Simulation summary

Ru(10-11) with one Ru atom 0.3 Å below the surface replaced by Pt | BEEF-vdW on rescaled rev-vdW-DF2 geometries (remark: the same calculation in rev-vdW-DF2 missed its lab check on pure metals) | ΔE_sub (Pt from Pt(s), Ru to Ru(s)) -0.69 eV | solute segregation energy (zero at the corresponding site 4.4 Å deep, negative where this site is more stable) -0.72 eV
ScSi(010) slab with one Ru atom substituted at the Si site 0.4 Å below its Sc-terminated surface, axes labelled so that c < a < b | r2SCAN+rVV10 on rescaled rev-vdW-DF2 geometries (remark: the same calculation in rev-vdW-DF2 missed its lab check on pure metals) | ΔE_sub (Ru from Ru(s), Si to Si(s)) 1.19 eV
B in place of one Ti atom 5.1 Å below the Si/Ti-terminated TiSi(210) surface, axes b < c < a, B relaxes off the site | rev-vdW-DF2 (remark: this method missed its lab check on pure metals) | substitution energy of B for Ti (B referenced to gas-phase BH3 minus 3/2 H2, Ti to solid Ti) 2.67 eV
Mo(100) with one Mo atom 1.4 Å below the surface replaced by Pd | RPBE on rescaled rev-vdW-DF2 geometries (remark: the same calculation in rev-vdW-DF2 missed its lab check on pure metals) | ΔE_sub (Pd from Pd(s), Mo to Mo(s)) 0.65 eV | solute segregation energy (zero at the corresponding site 4.6 Å deep, negative where this site is more stable) -0.19 eV
Nb_Ti defect at a depth of 4.5 Å in Si-terminated C49-TiSi2(021), axes a < c < b | r2SCAN+rVV10 on rescaled rev-vdW-DF2 geometries (remark: the same calculation in rev-vdW-DF2 missed its lab check on pure metals; the real surface would probably be partly covered by its own adatoms) | ΔE_sub (Nb from Nb(s), Ti to Ti(s)) 0.26 eV
rhodium replacing one silicon atom 2.3 Å beneath the tetragonal MoSi2(110) surface terminated by molybdenum and silicon | BEEF-vdW on rescaled rev-vdW-DF2 geometries (remark: the same calculation in rev-vdW-DF2 missed its lab check on pure metals) | ΔE_sub (Rh from Rh(s), Si to Si(s)) 2.06 eV | solute segregation energy (zero at the corresponding site 4.5 Å deep, negative where this site is more stable) -0.46 eV
substitutional Mg at the Ti site 0.2 Å below the Si/Ti-terminated Ti5Si3(0001) surface | RPBE on rescaled rev-vdW-DF2 geometries (remark: the same calculation in rev-vdW-DF2 missed its lab check on pure metals) | ΔE_sub (Mg from Mg(s), Ti to Ti(s)) 0.34 eV | solute segregation energy (zero at the corresponding site 5.1 Å deep, negative where this site is more stable) -1.00 eV
H in place of one Si atom 0.4 Å below the Si-terminated TaSi2(10-12) surface, H sits at the side of the vacancy, whose formation is included | rev-vdW-DF2 (remark: this method missed its lab check on pure metals) | E_sub(H_Si), references ½ H2 gas and solid Si 0.37 eV | solute segregation energy (zero at the corresponding site 4.2 Å deep, negative where this site is more stable) -2.00 eV
Cu(100) with one top-layer Cu atom replaced by Rh | r2SCAN+rVV10 on rescaled rev-vdW-DF2 geometries (remark: the same calculation in rev-vdW-DF2 missed its lab check on pure metals) | ΔE_sub (Rh from Rh(s), Cu to Cu(s)) 0.42 eV | solute segregation energy (zero at the corresponding site 5.4 Å deep, negative where this site is more stable) 0.44 eV
Ga-for-Ti substitution at one site 2.2 Å below the TiN(100) surface | BEEF-vdW on rescaled rev-vdW-DF2 geometries (remark: the same calculation in rev-vdW-DF2 missed its lab check on pure metals) | substitution energy of Ga for Ti (Ga referenced to gas-phase GaH3 minus 3/2 H2, Ti to solid Ti) 3.06 eV | solute segregation energy (zero at the corresponding site 4.2 Å deep, negative where this site is more stable) 0.11 eV
Pt on one N site 4.8 Å below the N-terminated ε-TaN(10-11) surface | BEEF-vdW on rescaled rev-vdW-DF2 geometries (remark: the same calculation in rev-vdW-DF2 missed its lab check on pure metals) | substitution energy E_sub, Pt on N site, μ_Pt = μ(bulk Pt), μ_N = μ(NH3, gas) − 3/2 μ(H2) 6.58 eV
Sb in place of one Al atom 5.7 Å below the Al-terminated NiAl(100) surface | rev-vdW-DF2 (remark: this method missed its lab check on pure metals; the clean slab may be magnetic) | substitution energy of Sb for Al (Sb referenced to gas-phase SbH3 minus 3/2 H2, Al to solid Al) 0.73 eV